crystal	space group	system	theory	remark	result
InGeTe3	P-31m	-	N12-SX	-	calculated band gap 1.0 eV
fergusonite yttrium niobate	C2/c	[100]–[010] shear strain: +2.25%	r²SCAN	-	hole mass (harmonic mean over directions) 1.829 m_e; energy relative to the unstrained cell 1.128 meV/atom; shear stress 1.269 GPa
Cu4Sc4Se7S	Imm2	-	WC	doubtful: it includes the strain energy of another functional's geometry	energy of formation -1.0 eV/atom
N2S7	P-1	-	r2SCAN+D3(BJ)	-	density 2.208 g/cm³; mean distance to the nearest neighbour 1.758 Å; lattice constant a 6.064 Å; lattice constant b 6.172 Å; lattice constant c 10.17 Å; mean distance from the N site to its 4 nearest neighbours 2.037 Å